DFT results

According to PBEsol0, Cl2 Cu1 H4 O2 in Pmna (at 7.5 GPa) has a net magnetization of 0.1 μ_B/atom.